Within DFT-PBEsol, SnAl4Se8 (R3m, rhombohedral) is found to have a ΔHf of -0.71 eV per atom. Within DFT-r2SCAN, B5N3As2 (Cm, monoclinic) is found to have a ΔHf of -0.24 eV per atom.